First-principles data

CaF2-type cobalt disilicide; rev-vdW-DF2; formation energy per atom -0.44 eV per atom [measured: formation enthalpy -24.6 kcal/mol, or -0.356 eV/atom (298 K)]